{"compound": "VRu5Ir2", "space_group": "Amm2, orthorhombic", "method": "r2SCAN, from the Fermi surface", "mean plasma energy ħω_p [eV]": 5.30}
{"compound": "HfNi6Si4", "space_group": "P-6m2, hexagonal", "method": "r2SCAN, from the Fermi surface", "mean plasma energy ħω_p [eV]": 3.15}
{"compound": "HfNbAl2", "space_group": "I4/mmm, tetragonal", "method": "r2SCAN, from the Fermi surface", "mean plasma energy ħω_p [eV]": 4.96}
{"compound": "LaIr5", "space_group": "Imma, orthorhombic", "method": "r2SCAN, from the Fermi surface", "mean plasma energy ħω_p [eV]": 2.69}